DFT-r2SCAN gives the point defect Ru_C in diamond (C) a QTAIM charge of the Ru atom with the defect in the +1 charge state of 0.85 e, a QTAIM charge of the Ru atom with the defect in the 0 charge state of 0.63 e and a QTAIM charge of the Ru atom with the defect in the -1 charge state of 0.54 e.

DFT-r2SCAN gives the point defect Ru_i in wurtzite GaN in P63mc (remark: this charge state isn't settled) a QTAIM charge of the Ru atom with the defect in the 0 charge state of 0.03 e.

DFT-r2SCAN predicts that the point defect Ru_In in Al7InN8 in Cm (atomically ordered alloy) has a QTAIM charge of the Ru atom with the defect in the +3 charge state of 1.62 e, a QTAIM charge of the Ru atom with the defect in the +2 charge state of 1.44 e, a QTAIM charge of the Ru atom with the defect in the +1 charge state of 1.23 e, a QTAIM charge of the Ru atom with the defect in the 0 charge state of 1.00 e and a QTAIM charge of the Ru atom with the defect in the -2 charge state of 0.31 e.

DFT-r2SCAN gives the point defect Ru_i in monoclinic O2Zr in P21/c (remark: this charge state isn't settled) a QTAIM charge of the Ru atom with the defect in the +5 charge state of 1.99 e.

DFT-r2SCAN gives interstitial Ru in YAG (Y3Al5O12) in Ia-3d a QTAIM charge of the Ru atom with the defect in the +5 charge state of 2.02 e, a QTAIM charge of the Ru atom with the defect in the +4 charge state of 1.67 e, a QTAIM charge of the Ru atom with the defect in the +3 charge state of 1.32 e, a QTAIM charge of the Ru atom with the defect in the +2 charge state of 0.92 e, a QTAIM charge of the Ru atom with the defect in the +1 charge state of 0.33 e and a QTAIM charge of the Ru atom with the defect in the 0 charge state of 0.31 e.

DFT-r2SCAN gives Ru on Ti's site in anatase TiO2 in I41/amd a QTAIM charge of the Ru atom with the defect in the -2 charge state of 1.45 e.

DFT-r2SCAN predicts that the point defect Ru_Zn in zincblende SeZn has a QTAIM charge of the Ru atom with the defect in the +2 charge state of 0.59 e, a QTAIM charge of the Ru atom with the defect in the +1 charge state of 0.56 e and a QTAIM charge of the Ru atom with the defect in the -1 charge state of 0.35 e.

DFT-r2SCAN predicts that interstitial Ru in alpha-quartz GeO2 in P3121 has a QTAIM charge of the Ru atom with the defect in the +5 charge state of 2.14 e, a QTAIM charge of the Ru atom with the defect in the +2 charge state of 1.16 e, a QTAIM charge of the Ru atom with the defect in the +1 charge state of 0.90 e and a QTAIM charge of the Ru atom with the defect in the 0 charge state of 0.58 e.

r2SCAN+rVV10 predicts that the added Ru atom (originally bonded to 3 Ru) carrying 2 Cl and 1 CO on Ru(0001) with one atom added on the surface (cell area 1.57 nm²) (remark: a state may be metastable) has a QTAIM charge of the Ru atom of 0.59 e, a total ligand charge by Bader partitioning of -1.70 e, an outward relaxation of the Ru atom of 0.34 angstrom, a smallest bond length linking the ruthenium atom to the surface of 2.47 angstrom and a number of surface bonds retained by the Ru atom of 3.

r2SCAN+rVV10 gives the point defect Ru_i in 2H-Se2W in P63/mmc a QTAIM charge of the Ru atom with the defect in the +2 charge state of 0.52 e, a QTAIM charge of the Ru atom with the defect in the +1 charge state of 0.34 e, a QTAIM charge of the Ru atom with the defect in the -1 charge state of 0.06 e and a QTAIM charge of the Ru atom with the defect in the -2 charge state of -0.03 e.

DFT-r2SCAN gives Ru on Ti's site in cubic SrTiO3 in Pm-3m a QTAIM charge of the Ru atom with the defect in the -2 charge state of 1.42 e.

DFT-r2SCAN predicts that Ru on Ba's site in tetragonal BaTiO3 in P4mm (remark: the perfect host is probably unstable at 0 K) has a QTAIM charge of the Ru atom with the defect in the -2 charge state of 0.54 e.